Calculated properties

compound & space group & case & functional & remark & result \\
\hline
8-formula-unit BaTiO₃ perovskite supercell with 2 La substituted for Ba and 2 Ga for Ti & - & single SQS, zero stress, space group Cm, pseudocubic a ≤ b ≤ c & PBEsol on r2SCAN+rVV10 geometries & not checked against measurements & ⟨Z*aa⟩ of Ti 6.75 e; avg. Ti Born effective charge (BEC, bb component) 6.27 e; ⟨Z*cc⟩ of Ti 6.27 e; ⟨Z*aa⟩ of Ga 3.49 e; avg. Ga Born effective charge (BEC, bb component) 4.18 e; ⟨Z*cc⟩ of Ga 4.18 e \\
a regular Hf-O bond near the interface of HfO2 on GaAs(110) & - & 1.8 Å into the amorphous HfO2 from interface 1, the upper (110) face of GaAs against HfO2, total charge 0, reaction: Hf-O + H2 → Hf-H + H-O & r2SCAN+rVV10 + transition-state theory with a kT/h prefactor & one path at one site in one model; the reactants have a lower arrangement; not checked against measurements & log10 of the ZPE-corrected forward rate constant in s⁻¹ at 125 °C 1.5; log10 of the ZPE-corrected forward rate constant in s⁻¹ at 400 °C 6.4 \\
gas-phase protolysis Ir(acac)(cod) + (CH3)2NNH2 → Ir(CH3N(CH3)NH)(cod) + Hacac & - & Hacac: acetylacetone (enol), acac: acetylacetonate, cod: 1,5-cyclooctadiene & transition-state theory with Eckart tunneling on PBE0-D3(BJ)//ωB97X-D3(BJ) & the same calculation in ωB97M-V missed its lab check on rates & log10 of the high-pressure-limit rate constant (cm³ molecule⁻¹ s⁻¹) at 100 °C -25.2; log10 of the high-pressure-limit rate constant (cm³ molecule⁻¹ s⁻¹) at 200 °C -23.3; log10 of the high-pressure-limit rate constant (cm³ molecule⁻¹ s⁻¹) at 300 °C -22.0; log10 of the high-pressure-limit rate constant (cm³ molecule⁻¹ s⁻¹) at 400 °C -21.0 \\
Co diffusion along the (11-23)[1-100] symmetric tilt grain boundary in hcp Ru & - & - & r2SCAN & this method missed its lab check & relative energy of substitutional Co, referenced to the most stable Co state there 0.00 eV; relative stability of the Co_Ru–V_Ru pair (energy above the most stable Co state there) 1.50 eV; energy of interstitial or interstitialcy Co above the most favourable Co configuration there 1.10 eV \\
an extra Mg atom in borophosphosilicate glass with three B and two P to 14 Si & - & charge +1, Fermi level at mid-gap, mean over cells' lowest sites & r2SCAN+rVV10 on r2SCAN geometries & not checked against measurements; the glass is a bond-switching model; charge or spin leaves the guest in some cells; an electronic state is unsure & heat of solution relative to bulk Mg -0.60 eV; solution energy relative to a free magnesium atom -2.41 eV \\
phosphorus vacancy in the vicinity of the interface between a pseudomorphic In₀.₅Ga₀.₅P layer and GaAs(001) & - & z = 0.7 Å into In₀.₅Ga₀.₅P, with z = 0 at interface 1, site surrounded by 3 Ga and 1 In nearest neighbours & HSE06 & one site in one model; one charge is only metastable; this method missed its lab check; includes rebonding & defect transition level above the valence band of GaAs for charge +2 → +1, without lattice relaxation after the transition 0.21 eV; E_relax after vertical transition (+2 → +1) 0.69 eV; configuration coordinate displacement ΔQ for the +2/+1 transition 9.1 amu^½ Å \\
Cu₂Al₃ & #164 & unsupported 2.91-nm-thick nanosheet with (101̄0) faces, made, 25-atomic-layer slab with two Al-terminated surfaces & RPBE on rescaled r2SCAN geometries & this method missed its lab check on elements' work functions & work function 4.30 eV \\
amorphous Ga-Zn oxide (Ga:Zn = 1:2) & - & O atom (bonded to 1 Ga and 3 Zn; 3.03 Å from the defect) at interstitial H (charge +1; as a hydroxyl; nearest metals Ga at 2.4 Å, Zn at 2.4 Å, Zn at 2.5 Å, Zn at 2.9 Å and Zn at 3.0 Å) & r2SCAN & not checked against measurements; a learned potential made the glass; includes a lasting rearrangement of the glass; without the cell's charged background, about 0.2 eV higher per unit of positive charge; with the core hole its sign may differ & O 1s XPS binding energy shift (initial-state approximation) referenced to the mean of all O sites in the defect-free film 0.39 eV; initial-state chemical shift of the O 1s XPS binding energy from the same atom's defect-free value 0.04 eV \\
hexagonal GaN & - & complex of Fe on the Ga site and a Li interstitial defect (Fe_Ga–Liᵢ), charge +1, spin 5/2, about Cs symmetry, nucleus: Ga with 4 N at 1.94 to 1.95 Å, 3.19 Å from the atom with the most spin, mean of 2 alike, the lower in isotropic coupling's size of 2 such & HSE06 & the isotropic part lacks core polarization & principal value of A(⁶⁹Ga) closest to zero 4.65 MHz; ⁶⁹Ga principal hyperfine coupling constant (second largest in magnitude) 5.39 MHz; gallium-69 hyperfine parameter along the principal axis of strongest coupling 8.08 MHz \\
the reaction cyclo[CCH2CH2CHCHCH2CH2CH]* → cyclo[CCH2CHCHCHCH2CH2CH]* + H* on Al/Cu-terminated θ-CuAl2(101) & - & - & r2SCAN+rVV10//rev-vdW-DF2 & the same calculation in rev-vdW-DF2 missed its lab check & ETS − EIS, with the adsorbed reactant as initial state 0.86 eV \\
BAs (space group F-43m) doped with Cd to 1.1×10²¹ cm⁻³ (3.12% substitution of B) & - & periodic dopants in the neutral charge state, lattice vectors of the r2SCAN-relaxed undoped host, spin-orbit effects omitted & TASK on r2SCAN geometries & the same calculation in HSE06 missed its lab check; the mass is rough, as the band is strongly mixed & hole optical effective mass 0.350 m₀; Drude plasma frequency 2.12 eV \\
YAG (Y₃Al₅O₁₂) & #230 & Ce on the Al site (Ce_Al), site 16a, first shell 6 × O at 1.92 Å on average, μi = μi(elemental) & rev-vdW-DF2 with HSE06 band edges & not converged with the cell's size; not checked against measurements & formation energy with the Fermi level at midgap 0.91 eV; favored charge state for the Fermi level at the gap center 1 e \\